Computed values

We ran PET-OMAD-S+D3(BJ) (machine-learned potential) on ZrPtS4 (space group P-1) and found that its shear modulus (VRH average) is 21.48 GPa, its Hill Young's modulus E_H is 55.80 GPa, its highest zone-center phonon frequency of the computed cell is 375.7 cm^-1, its energy relative to the P2/m ordering is -26.62 meV atom⁻¹ and its Poisson's ratio (Hill) is 0.299.
When AgInPt3O8 (space group R3m) is calculated with MACE-MPA-0+D3(BJ) (machine-learned potential), the shear modulus (VRH average) is 30.39 GPa, the Hill Young's modulus E_H is 84.05 GPa, the C11 is 213.1 GPa, the C12 is 122.2 GPa, the C13 is 80.70 GPa and the C33 is 134.8 GPa.
We ran GFN1-xTB (tight binding) on hexagonal GaP and found that its shear modulus (VRH average) is 39.14 GPa, its Hill Young's modulus E_H is 98.78 GPa, its C11 is 125.9 GPa, its C12 is 46.31 GPa, its C13 is 32.77 GPa and its C33 is 146.6 GPa. When GaP (F-43m) is measured, the shear modulus is 56.5 GPa and the Young's modulus is 142 GPa.
We ran DFT (PBEsol) on half-Heusler LiZnAs (space group F-43m) and found that its shear modulus (VRH average) is 43.92 GPa, its Hill Young's modulus E_H is 107.0 GPa, its C11 is 113.0 GPa, its C12 is 38.57 GPa and its C44 is 49.05 GPa.
When body-centered tetragonal ZnO is calculated with r2SCAN meta-GGA, the shear modulus (VRH average) is 34.35 GPa, the Hill Young's modulus E_H is 95.15 GPa, the C11 is 156.9 GPa, the C12 is 109.9 GPa and the C13 is 127.0 GPa. Experiment gives ZnO (P63mc) a Young's modulus of 125 GPa (polycrystal, 298 K). Experiment gives ZnO (zincite, P63mc) a shear modulus of 46.8 GPa (single crystal, 298 K).
We ran SevenNet-l3i5 (machine-learned potential) on HfTi2SiO8 (space group Pmmm) and found that its shear modulus (VRH average) is 101.4 GPa, its Hill Young's modulus E_H is 264.8 GPa, its Poisson's ratio (Hill) is 0.306, its longitudinal wave velocity of the polycrystalline aggregate is 8.063 km/s, its transverse wave speed c_T in a polycrystalline solid is 4.264 km/s and its Debye characteristic temperature from elastic data is 644.4 K.
When Ta2Nb3CN4 (space group Amm2) is calculated with PET-OMat-S (machine-learned potential), the shear modulus (VRH average) is 201.4 GPa, the Hill Young's modulus E_H is 497.9 GPa, the Poisson's ratio (Hill) is 0.236, the longitudinal wave velocity of the polycrystalline aggregate is 7.437 km/s, the transverse wave speed c_T in a polycrystalline solid is 4.371 km/s and the Debye characteristic temperature from elastic data is 645.4 K.
We ran EAM (force field) on Fe3CoPdNi (space group P4mm) (remark: doubtful: it relaxed to a cell whose proportions differ from the given one's by over 8%) and found that its shear modulus (VRH average) is 54.42 GPa, its Hill Young's modulus E_H is 147.0 GPa, its C11 is 195.0 GPa, its C12 is 153.9 GPa, its C13 is 150.9 GPa and its C33 is 176.8 GPa.
When In5N4As (space group Imm2) is calculated with PET-MAD-S 1.6 (machine-learned potential), the shear modulus (VRH average) is 43.67 GPa and the Hill Young's modulus E_H is 115.8 GPa.
We ran MACE-MPA-0+D3(BJ) (machine-learned potential) on MgAgPO4 (space group Cmcm) and found that its shear modulus (VRH average) is 37.84 GPa, its Hill Young's modulus E_H is 102.1 GPa, its Poisson's ratio (Hill) is 0.349, its longitudinal wave velocity of the polycrystalline aggregate is 5.865 km/s, its transverse wave speed c_T in a polycrystalline solid is 2.822 km/s and its Debye characteristic temperature from elastic data is 420.4 K.
When Sn6S3SeTe2 (space group C2/m) is calculated with PET-MAD-S 1.6 (machine-learned potential), the shear modulus (VRH average) is 20.78 GPa, the Hill Young's modulus E_H is 52.47 GPa, the Poisson's ratio (Hill) is 0.263, the longitudinal wave velocity of the polycrystalline aggregate is 3.371 km/s, the transverse wave speed c_T in a polycrystalline solid is 1.913 km/s and the Debye characteristic temperature from elastic data is 208.9 K.
We ran GFN1-xTB (tight binding) on ordered InAs0.25P0.75 (space group Cc) and found that its shear modulus (VRH average) is 22.65 GPa, its Hill Young's modulus E_H is 60.76 GPa, its highest zone-center phonon frequency of the computed cell is 341.8 cm^-1 and its total energy with respect to the Cm configuration with 42% unlike-atom pairs is -0.833 meV atom⁻¹.